Calculated properties

magnesia [Fm-3m], recoil event initiated on the magnesium sublattice, one simulation of a primary knock-on atom with 6 bonds to oxygen, 0 K cell of 184 atoms, launched with 117 eV roughly 3° off [100] and 3° from head-on toward a bonded neighbor, launch line passing 0.1 Å from the oxygen atom 2.1 Å ahead / r2SCAN molecular dynamics / number of vacant Mg sites left 1 / number of vacant O sites left 0.00 / number of atoms left out of place (interstitial, shifted or on another element's site) 1 / number of atoms that took a like atom's site 1 / final distance of the struck atom from its site 4.0 Å